Computed values

compound & symmetry & theory & formation enthalpy [eV/atom] \\
\hline
intermetallic EuMg$_2$Bi$_2$ & #164 & PET-OMat-S (machine-learned potential) & -0.55 \\